DFT results

Calculations on K₂Li₂ThO₄ (potassium lithium thorium oxide) in C2/m, monoclinic with DFT-PBEsol yield a mean atomic volume of 15.9 Å3/atom.
With DFT (r2SCAN), we obtain for ordered BeSe₀.₅Te₀.₅ in P-4m2, tetragonal a calculated energy band gap of 2.28 eV.
Calculations on Mg₆IrPd₂ intermetallic in P-3m1, trigonal with PET-OMAD-S (machine-learned potential) yield a mean atomic volume of 17.0 Å3/atom.
With MACE-MPA-0 (machine-learned potential), we obtain for Rb₄AuBr₃ (rubidium gold bromide) in Cmmm, orthorhombic a lowest optical phonon frequency at Γ (imaginary shown as negative) of 29.75 cm^-1.
With DFT (r2SCAN), we obtain for ZrMo₃C₄ (zirconium molybdenum carbide) in I4/mmm, tetragonal (same cell size and shape as ZrTa₃C₄) a DOS near EF (about ±0.2 eV) of 0.585 states/eV per atom.
With vdW-DF-cx, we obtain for TiSn₂Se₆ (titanium tin selenide) in C2/m, monoclinic a calculated energy band gap of 0.00 eV.
Calculations on WC-type tantalum monocarbide in P-6m2, hexagonal with DFT (r2SCAN) yield a density ρ of 13.93 g/cc, a mean nearest-neighbour (NN) spacing of 2.267 Å, an a-axis length of 3.046 Å, a lattice parameter c of 2.862 Å and an average distance from the Ta site to its 6 nearest neighbors of 2.267 Å. Measurements on TaC (cubic, Fm-3m) find a density of 14.5 g/cm³ (293 K).
With r²SCAN+D3(BJ), we obtain for NbPt₂S₃Se₃ in Cm, monoclinic a DOS near EF (about ±0.2 eV) of 0.329 states/eV per atom.
Calculations on Sr₂BN₂H in R-3m, rhombohedral with M06-SX yield a calculated lowest direct bandgap of 4.238 eV.
Calculations on CuHg2AlSe4 in I-42m with hybrid DFT (HSE06) yield a formation energy per atom of -0.55 eV/atom.
Calculations on Zr2PtNiGe2 in P-4m2 with DFT-PBEsol yield a lowest optical phonon frequency at Γ (imaginary shown as negative) of 126.3 cm^-1, a Tr(κL)/3 at 300 K of 10.50 W/m-K, a lattice thermal conductivity perpendicular to the c axis at 300 K of 11.08 W/m-K, a c-axis lattice thermal conductivity at 300 K of 9.337 W/m-K and an orientation-averaged phonon thermal conductivity at 300 K for isotopically pure material of 11.08 W/m-K.
With rVV10, we obtain for Hf₂Sn₃S₄Se₆ in P3m1, trigonal a formation energy per atom of -0.80 eV/atom.
Calculations on LaPtZn intermetallic in P-6m2, hexagonal with PET-OMat-S (machine-learned potential) yield a B0 of 83 GPa.
With v2-sregTM, we obtain for GaAl₅SbAs₅ in P3m1, trigonal a mh* (harmonic average over directions) of 0.299 m_0.
Calculations on Mn₄BC in I422, tetragonal with RPA@r²SCAN yield a formation energy per atom of -0.11 eV/atom.
With DFT (r2SCAN), we obtain for CaScZn4 in F-43m a mean atomic volume of 17.9 Å3/atom.
With r²SCAN+SOC, we obtain for Y2ZnAl in Amm2 a DOS near EF (about ±0.2 eV) of 0.899 states/eV per atom and a mean Fermi speed of 2.850 10⁵ m/s.
With DFT-PBEsol, we obtain for Lu3C in Immm (on the lattice of Y3C) a DOS near EF (about ±0.2 eV) of 1.229 states/eV per atom and a mean Fermi speed of 2.039 10⁵ m/s.
With PET-MAD-S 1.6 (machine-learned potential), we obtain for CaLa2SbN in P4/mmm a lowest optical phonon frequency at Γ (imaginary shown as negative) of 83.53 cm^-1.
With AM05, we obtain for Mg3Rh3Ge in R-3m a DOS near EF (about ±0.2 eV) of 0.185 states/eV per atom.
Calculations on TaGaP (tantalum gallium phosphide) in P4/nmm, tetragonal (same cell size and shape as TaSiP) with hybrid DFT (HSE06) yield a DOS near EF (about ±0.2 eV) of 0.281 states/eV per atom.
Calculations on ε-indium(II) selenide in P-6m2, hexagonal with HSE06+D3 yield a mean atomic volume of 30.1 Å3/atom.
With hybrid DFT (HSE06), we obtain for LaAgAs in P-6m2 a calculated energy band gap of 0.00 eV.
Calculations on HfTaN₂ (hafnium tantalum nitride) in P-3m1, trigonal with DFT-PBEsol yield a ΘD (elastic) of 560.8 K.
With DFT-PBEsol, we obtain for AgBi₃S₆ (silver bismuth sulfide) in P-1, triclinic (+0.8% uniaxial strain parallel to [010]) (remark: without LO-TO splitting) a highest optical phonon frequency at Γ of 328 cm^-1.
Calculations on ordered TaCuSiAs₀.₅P₀.₅ in P4mm, tetragonal (same cell size and shape as Zr₂Cu₂Si₂AsP) with DFT (r2SCAN) yield a mean nearest-neighbour (NN) spacing of 2.553 Å and a d_avg (Ta site to first-shell neighbours) of 2.812 Å.
Calculations on MgCu4P2 in P42/mnm (-0.8% biaxial strain in the (001) plane) with DFT (r2SCAN) (remark: without LO-TO splitting) yield a highest optical phonon frequency at Γ of 372 cm^-1.
Calculations on MgZn4Se3Te2 in R3m with hybrid DFT (HSE06) (remark: without LO-TO splitting) yield a highest optical phonon frequency at Γ of 311 cm^-1.
Calculations on SrMgAgZn intermetallic in R3m, rhombohedral with DFT (r2SCAN) yield an electrical resistivity at 300 K of 14.9 μΩ·cm.
Calculations on Pb₂SrS₃ (lead strontium sulfide) in Immm, orthorhombic with RPA@r²SCAN yield a formation energy per atom of -1.32 eV/atom.
With DFT (LDA), we obtain for wurtzite boron monophosphide in P6₃mc, hexagonal (+0.8% uniaxial strain parallel to [11-20]) an energy difference ΔE with respect to the unstrained lattice of 0.868 meV/atom and a uniaxial stress (tension positive) of 3.261 GPa.
With DFT (r2SCAN), we obtain for CdAlAsS in R3m, rhombohedral a ΘD (elastic) of 305.4 K.